Computed values

| crystal | system | functional | remark | result |
|---|---|---|---|---|
| alpha-Al2O3 | carbon incorporated on the aluminum sublattice neighboring an oxygen monovacancy (C_Al–V_O), charge +1, atom: C with 2 O at 1.34 to 1.35 Å, part of the defect | r2SCAN ΔSCF | such values missed their lab check; less sure, as charge may have moved towards the hole | C 1s core-level shift with respect to C_Al in the +1 charge state -3.35 eV; final-state contribution to the C 1s core-level shift relative to C on the Al site in charge state +1 -0.50 eV |
| α-cristobalite SiO2(101) with 4.9 Q³ silanols/nm² | Hf atom (in Cl2HfO; bonded to O and 2 Cl, and to 2 O of the surface) of the adsorbed product of the step O-HfCl3* + O → O-HfOCl2* + Cl (earlier: HfCl4 binds at O-H and loses Cl as HCl), coverage 0.61 per nm² | HSE06 ΔSCF on r2SCAN+rVV10 geometries | its lab check passed, but had no case like this; its calibration, in a metal, may not carry over; the product may have lower forms; less sure, as electrons probably drifted into a level that the hole pulls down; less sure for a transition metal in a compound | BE(Hf 4f7/2) relative to E_vac of the surface prior to adsorption (single-line experimental calibration) 23.15 eV |